DFT results

* amorphous indium-gallium oxide (1:5 In:Ga), Ga atom (bonded to 4 O; 3.68 Å from the defect) at an O vacancy holding two H (charge 0; as two H on metals; the missing O was bonded to 3 Ga; nearest metals Ga at 1.9 Å, Ga at 1.9 Å, Ga at 2.1 Å, Ga at 3.1 Å and Ga at 3.6 Å): LAK on r2SCAN geometries (remark: such values missed their lab check; a learned potential made the glass) quadrupole interaction constant C_Q of the ⁷¹Ga nucleus 28.6 MHz
* a-In–Ga–Zn–O with cation ratio In:Ga:Zn = 1:2:1, Ga atom (bonded to 4 O; 2.54 Å from the defect) at an O vacancy (charge +2; the missing O was bonded to 1 In, 1 Ga and 2 Zn; nearest metals Ga at 2.5 Å, In at 2.6 Å, Zn at 2.6 Å, Zn at 3.4 Å and Ga at 3.5 Å): HSE06 on r2SCAN geometries (remark: such values missed their lab check; a learned potential made the glass; the sign means little, as η is near 1) quadrupole interaction constant C_Q of the ⁷¹Ga nucleus 28.0 MHz
* amorphous gallium-zinc oxide (1:2 Ga:Zn), Ga atom (bonded to 5 O; to 4 O without the defect; 3.66 Å from the defect) at an O vacancy (charge 0; the missing O was bonded to 1 Ga and 2 Zn; nearest metals Zn at 1.3 Å, Ga at 1.6 Å, Zn at 1.7 Å, Zn at 3.4 Å and Ga at 3.5 Å): r2SCAN meta-GGA (remark: such values missed their lab check; a learned potential made the glass) quadrupole interaction constant C_Q of the ⁷¹Ga nucleus 15.4 MHz, asymmetry parameter η of the electric field gradient tensor 0.75
* amorphous gallium-zinc oxide (1:1 Ga:Zn), Ga atom (bonded to 4 O; 3.23 Å from the defect) at interstitial H (charge -1; as a hydroxyl; nearest metals Ga at 2.5 Å, Zn at 2.6 Å, Zn at 2.8 Å, Zn at 2.8 Å and Ga at 3.1 Å): r2SCAN meta-GGA (remark: such values missed their lab check; a learned potential made the glass; metals trap two of the electrons; includes a lasting rearrangement of the glass) quadrupole interaction constant C_Q of the ⁷¹Ga nucleus 16.0 MHz, asymmetry parameter η of the electric field gradient tensor 0.47
* a-In–Ga–Zn–O with cation ratio In:Ga:Zn = 1:4:1, Ga atom (bonded to 4 O; 3.56 Å from the defect) at an O vacancy holding one H (charge -1; as H on metal; the missing O was bonded to 3 Ga and 1 Zn; nearest metals Ga at 1.5 Å, Ga at 1.8 Å, Zn at 2.2 Å, Ga at 2.4 Å and Zn at 3.4 Å): LAK on r2SCAN geometries (remark: such values missed their lab check; a learned potential made the glass; it may ionize in a larger cell; metals trap two of the electrons, and in HSE06 such forms are almost never as stable as charge +1) quadrupole interaction constant C_Q of the ⁷¹Ga nucleus -10.0 MHz
* a-In–Ga–Zn–O with cation ratio In:Ga:Zn = 4:1:1, Ga atom (bonded to 4 O; 3.43 Å from the defect) at interstitial H (charge -1; as a hydroxyl; nearest metals Zn at 2.4 Å, In at 2.5 Å, Zn at 2.7 Å, In at 2.8 Å and In at 3.0 Å): HSE06 on r2SCAN geometries (remark: such values missed their lab check; a learned potential made the glass; it may ionize in a larger cell; metals trap two of the electrons, and in HSE06 such forms are almost never as stable as charge +1) quadrupole interaction constant C_Q of the ⁷¹Ga nucleus 11.4 MHz
* amorphous Ga2O3, Ga atom (bonded to 4 O at 1.81 to 1.88 Å), defect-free, quenched sample 7: LAK on r2SCAN geometries (remark: such values missed their lab check; a learned potential made the glass) quadrupole interaction constant C_Q of the ⁷¹Ga nucleus -20.8 MHz
* a-In–Ga–Zn–O with cation ratio In:Ga:Zn = 2:3:1, Ga atom (bonded to 4 O; 3.29 Å from the defect) at an O vacancy holding two H (charge +2; as one H on metal and a hydroxyl; the missing O was bonded to 1 In, 2 Ga and 1 Zn; nearest metals Ga at 1.8 Å, Ga at 2.3 Å, In at 2.4 Å, Zn at 2.8 Å and Ga at 3.4 Å): r2SCAN meta-GGA (remark: such values missed their lab check; a learned potential made the glass; the sign means little, as η is near 1) quadrupole interaction constant C_Q of the ⁷¹Ga nucleus 17.4 MHz, asymmetry parameter η of the electric field gradient tensor 0.92
* amorphous gallium-zinc oxide (2:1 Ga:Zn), Ga atom (bonded to 5 O; to 4 O without the defect; 3.68 Å from the defect) at an O vacancy (charge +2; the missing O was bonded to 2 Ga and 1 Zn; nearest metals Ga at 1.9 Å, Ga at 2.1 Å, Zn at 2.5 Å, Ga at 3.4 Å and Ga at 3.5 Å): HSE06 on r2SCAN geometries (remark: such values missed their lab check; a learned potential made the glass; the sign means little, as η is near 1) quadrupole interaction constant C_Q of the ⁷¹Ga nucleus 17.6 MHz
* a-In–Ga–Zn–O with cation ratio In:Ga:Zn = 1:3:2, Ga atom (with a share of the trapped electrons; neighbours O at 1.87, 1.94 and 1.98 Å; nearest metal In at 2.69 Å; 2.42 Å from the defect) at interstitial H (charge -1; as a hydroxyl; nearest metals Ga at 2.4 Å, Ga at 2.7 Å, Ga at 2.7 Å, Zn at 2.7 Å and Zn at 2.7 Å): HSE06 on r2SCAN geometries (remark: such values missed their lab check; a learned potential made the glass; metals trap two of the electrons, and in HSE06 such forms are almost never as stable as charge +1; includes a lasting rearrangement of the glass) quadrupole interaction constant C_Q of the ⁷¹Ga nucleus -31.5 MHz, asymmetry parameter η of the electric field gradient tensor 0.32
* a-In–Ga–Zn–O with cation ratio In:Ga:Zn = 1:1:2, Ga atom (bonded to 4 O; 3.99 Å from the defect) at interstitial H (charge -1; as a hydroxyl; nearest metals Zn at 2.4 Å, Zn at 2.4 Å, Zn at 2.5 Å, Zn at 2.8 Å and In at 2.9 Å): r2SCAN meta-GGA (remark: such values missed their lab check; a learned potential made the glass; it may ionize in a larger cell; metals trap two of the electrons, and in HSE06 such forms are almost never as stable as charge +1; includes a lasting rearrangement of the glass) quadrupole interaction constant C_Q of the ⁷¹Ga nucleus -11.4 MHz, asymmetry parameter η of the electric field gradient tensor 0.77
* a-In–Ga–Zn–O with cation ratio In:Ga:Zn = 3:2:1, Ga atom (with a share of the trapped electrons; neighbours O at 1.88, 1.91 and 1.94 Å; nearest metal Ga at 2.38 Å; 1.73 Å from the defect) at an O vacancy holding one H (charge -1; as H on metal; the missing O was bonded to 2 In and 2 Ga; nearest metals Ga at 1.6 Å, Ga at 1.7 Å, In at 2.5 Å, In at 2.9 Å and In at 3.5 Å): r2SCAN meta-GGA (remark: such values missed their lab check; a learned potential made the glass; metals trap two of the electrons, and in HSE06 such forms are almost never as stable as charge +1; includes a lasting rearrangement of the glass; the sign means little, as η is near 1) quadrupole interaction constant C_Q of the ⁷¹Ga nucleus 23.3 MHz, asymmetry parameter η of the electric field gradient tensor 0.96
* InGaZnO4 in a low-density amorphous state at 4.75 g/cm³, Ga atom (with a share of the trapped electrons; neighbours O at 1.85, 1.97, 2.06 and 2.27 Å; nearest metal Zn at 2.74 Å; 1.43 Å from the defect) at an O vacancy (charge 0; the missing O was bonded to 2 In and 1 Ga; nearest metals Ga at 1.4 Å, In at 2.0 Å, In at 2.0 Å, Ga at 3.1 Å and Zn at 3.1 Å): r2SCAN meta-GGA (remark: such values missed their lab check; a learned potential made the glass) quadrupole interaction constant C_Q of the ⁷¹Ga nucleus -19.4 MHz, asymmetry parameter η of the electric field gradient tensor 0.64
* amorphous gallium-zinc oxide (1:5 Ga:Zn), Ga atom (bonded to 4 O; 3.12 Å from the defect) at interstitial H (charge -1; as a hydroxyl; nearest metals Zn at 2.4 Å, Zn at 2.4 Å, Zn at 2.5 Å, Ga at 2.6 Å and Zn at 2.8 Å): HSE06 on r2SCAN geometries (remark: such values missed their lab check; a learned potential made the glass; metals trap two of the electrons, and in HSE06 such forms are almost never as stable as charge +1) quadrupole interaction constant C_Q of the ⁷¹Ga nucleus -12.5 MHz
* amorphous In-Ga oxide (In:Ga = 1:2), Ga atom (bonded to 4 O; 3.88 Å from the defect) at an O vacancy (charge 0; the missing O was bonded to 3 Ga; nearest metals Ga at 1.6 Å, Ga at 2.0 Å, Ga at 2.1 Å, In at 3.3 Å and Ga at 3.4 Å): LAK on r2SCAN geometries (remark: such values missed their lab check; a learned potential made the glass; includes a lasting rearrangement of the glass) quadrupole interaction constant C_Q of the ⁷¹Ga nucleus -17.8 MHz
* amorphous indium-gallium oxide (1:1 In:Ga), Ga atom (neighbours O at 1.84, 1.85 and 1.87 Å; H at 1.65 Å; nearest metal Ga at 2.98 Å; 1.65 Å from the defect) at an O vacancy holding two H (charge 0; as two H on metals; the missing O was bonded to 3 Ga; nearest metals Ga at 1.6 Å, Ga at 2.1 Å, Ga at 2.4 Å, In at 3.3 Å and Ga at 3.4 Å): LAK on r2SCAN geometries (remark: such values missed their lab check; a learned potential made the glass; includes a lasting rearrangement of the glass) quadrupole interaction constant C_Q of the ⁷¹Ga nucleus -15.2 MHz, asymmetry parameter η of the electric field gradient tensor 0.39